* hafnium dioxide (HfO2) (Pca21), (Ti_{Hf} + N_{O}) complex, charge 0, spin 1/2, on the O site with 3 Hf at a mean 2.10 Å, about C1 symmetry, nucleus: O with 3 Hf at 2.11 to 2.21 Å and 1 Ti at 2.28 Å, 2.68 Å from the atom with the most spin: r2SCAN on HSE06 geometries (remark: this charge is never the stable one; the electron may be partly the host's own) ¹⁷O NQCC -2.13 MHz, local spin population from Voronoi analysis 0.039 electrons
* fluorinated α-Al2O3(0001), with 10.2 F per nm², ligand transfer F* + BCl3 → Cl* + BFCl2, which hands Cl to a top Al atom (originally bonded to 2 O and 2 F), 1.37 nm² cell: r2SCAN+rVV10 (remark: the starting site has a lower form) q_Bader(Al, reacting atom) at the TS 2.58 e, q_Bader(F, reacting atom) at the TS -0.90 e, q_Bader(B, reacting atom) at the TS 2.21 e, q_Bader(Cl, reacting atom) at the TS -0.73 e
* 7.5 HF/nm² adsorbed on hydroxylated monoclinic ZrO2(001) with an initial bridging-OH coverage of 7.5 nm⁻², removal of one surface atom as H2O(g), 1.07 nm^2 surface supercell: RPBE//r2SCAN+rVV10 (remark: not checked against measurements; a rebuilt layer, which a real surface needn't reach; an upper bound) ΔE_removal at the most favorable site found, with any ligands drawn from the surface 0.19 eV
* CF2 adsorbed on fluorinated wurtzite ZnO(0001), with 5.6 bridging F per nm², molecularly adsorbed at 0.92 per nm²: r2SCAN+rVV10 (remark: the slab has an unscreened polarization field; a bond of the surface opens) E_def,surf 1.72 eV, ΔE_def of the adsorbate 0.68 eV, interaction energy of the deformed adsorbate and surface -4.71 eV, ΔEc,nl on adsorption (nonlocal dispersion term) -0.23 eV, change in zero-point vibrational energy on adsorption 0.09 eV, highest normal-mode wavenumber of the adsorbate in the harmonic approximation 1165 cm-1
* (01-12) face of α-AlF3 after addition of one AlF3 formula unit, reaction Al(PEt3)2* + 3 F* → AlF3(PEt3)2(g) at the added Al atom (originally bonded to 5 F), 1.92 nm^2 surface supercell: rev-vdW-DF2//r2SCAN+rVV10 (remark: not checked against measurements; a state may be metastable) E_des(etch product) 3.29 eV
* bare p(2×2) buckled-dimer (100) surface of silicon modified by adding 6.8 HBr per square nanometer, recoil ejection of H from the surface, H atom 1.61 Å below the topmost atom, with 1 H-Si bond to the surface, recoil along the outward surface normal, 1.18 nm² cell, 0 K: r2SCAN hydrogen–silicon bond length to the surface before the kick 1.47 Å, net atomic charge from Bader analysis of the H atom about to be kicked -0.59 e
* a-InGaZnO (In:Ga:Zn = 4:1:1), In atom (bonded to 6 O; 2.55 Å from the defect) at interstitial H (charge +1; as a hydroxyl; nearest metals In at 2.5 Å, Zn at 2.5 Å, In at 2.6 Å, In at 2.8 Å and In at 3.0 Å): r2SCAN (remark: such values missed their lab check, which had only other elements; a learned potential made the glass) C_Q (e²qQ/h) of ¹¹⁵In -299 MHz, EFG asymmetry parameter η 0.61
* adsorbate-free Co(0001), surface Co atom (bonded to 9 Co, and to C and Al of the adsorbate; 0.1 Å above the adsorbate-free surface's top heavy atom) beside the adsorbed product of the step AlMe* → Al* + Me* (earlier: AlMe3 monomer dissociates at its bond to Me, then the fragment gives Me to the face), adsorbate coverage of 1.19 per nm²: r2SCAN+rVV10 (remark: the product may have lower forms) shortest Co–Co bond length 2.47 Å, longest Co-Co bond distance 2.51 Å, Co(surface)-C(adsorbate) bond distance 2.23 Å, Co(surface)-Al(adsorbate) bond distance 2.86 Å
* NH2 adsorbate on Mo(110) precovered with acetylacetonate (acac) at an areal density of 2.3 nm⁻², 1.75 nm² cell, acac: acetylacetonate: rev-vdW-DF2 (remark: this method missed its lab check on clean surfaces; the layer rearranges into a lower form than its reference) ΔEf [NH3(g)/H2(g) reference] -1.07 eV
* the gas-phase dissociative ionization e⁻ + Mo(EtCp) → Mo⁺ + EtCp + 2 e⁻: CCSD(T)//ωB97X-D3(BJ) (remark: not checked against measurements) thermochemical onset at 0 K 9.39 eV
* amorphous GeSe2, one CO molecule, at one cell's bottleneck, centred 2.15 Å from the nearest atom of the undisturbed glass, closest contact C to Se 3.03 Å, at the transition state: r2SCAN+rVV10 (remark: a learned potential made the glass) net Bader charge on the molecule -0.08 e, bond length r of the molecule 1.140 Å, largest shift in position of a host atom 1.10 Å, strain energy of the glass network 0.39 eV
* phosphorus-substituted GaN in the wurtzite structure at an anion-site concentration of 8.33%, σ = 0, Ga48P4N44 supercell, monodomain: r2SCAN (remark: not checked against measurements) C11 330 GPa, C12 121 GPa, C13 87 GPa, C33 370 GPa, C44 90 GPa
* MoSi2 (I4/mmm), Cl trapped at a vacancy of Si, Cl next to 5 Mo and 9 Si: r2SCAN minimum Cl-Mo distance 2.47 Å, minimum Cl-Si distance 2.68 Å, d(Cl–V_Si) with the vacancy at the nearest ideal Si site 0.13 Å
* Ru2Al3 (I4/mmm), freestanding 2.86-nm-thick (001)-oriented thin film, 20 atomic layers thick, terminated on each side by Al 1.26 Å above the next Ru plane before relaxation, current in the [110] direction at 300 K: PBEsol on rescaled r2SCAN geometries (remark: not checked against measurements) width-normalized ballistic conductance at ΔEF = -0.2 eV 22.3 G₀/nm, width-normalized ballistic conductance at ΔEF = -0.1 eV 20.1 G₀/nm, width-normalized ballistic conductance at ΔEF = +0.1 eV 17.1 G₀/nm, width-normalized ballistic conductance at ΔEF = +0.2 eV 15.8 G₀/nm
* a-SiO2 with 4.1 surface OH sites per nm², band of the antisymmetric C-H stretch of CH3 bonded to O (2 modes per cell) at the reacting site after the step O-H* + SiMe3(OMe) → O-SiMe2(OMe)* + CH4, supercell cross-section 1.5 nm²: PBEsol (remark: such values missed their lab check in r2SCAN+rVV10; one small patch, and a learned potential made the glass; the product may have lower forms) intensity-weighted mean harmonic frequency 3029 cm-1
* 6-cation-layer free-standing (0001) slab of hexagonal wurtzite GaN (P63mc), 2×2 supercell, 1 Cl⁻ adsorbed on the positive surface and as many H⁺ on the negative surface per 35 Å² cell: LDA on r2SCAN+rVV10 geometries (remark: not checked against measurements; unsure, as the film's gap is nearly or fully closed in r2SCAN+rVV10; without spin, though a triplet is lower in r2SCAN+rVV10; includes the effect of the field from its faces' net charge; it may have no barrier to the lower form; only metastable) surface excess energy per unit area relative to the parent crystal and gaseous HCl at 0 K, averaged over both sides 1.949 J m⁻², total energy minus the energies of bulk wurtzite (B4, P63mc) and isolated HCl at 0 K 356.1 meV per cation, E(products) − E(reactants) per pair of charges put on the faces when the bare slab takes up HCl -5.588 eV